Calculated properties

a-InGaZnO4 cooled at a rate of 3 × 10¹² K/s, In atom (bonded to 6 O; 3.69 Å from the defect) at an O vacancy holding one H (charge -1; as H on metal; the missing O was bonded to 1 In, 1 Ga and 2 Zn; nearest metals Ga at 1.7 Å, Zn at 1.9 Å, In at 2.4 Å, Zn at 2.5 Å and Ga at 3.5 Å) by r2SCAN (remark: not checked against measurements; a learned potential made the glass; it may ionize in a larger cell; metals trap two of the electrons, and in HSE06 such forms are almost never as stable as charge +1; without the cell's charged background, about 0.2 eV higher per unit of positive charge; with the core hole its sign may differ) => initial-state In 1s binding-energy shift (relative to its element's mean in the defect-free film) -0.17 eV, initial-state In 1s binding-energy shift (relative to the same atom without the defect) -0.42 eV